DFT results

## δ-Al3Pd2, under 3 GPa
LDA results
remark: without LO-TO splitting
highest zone-center phonon frequency: 357 cm-1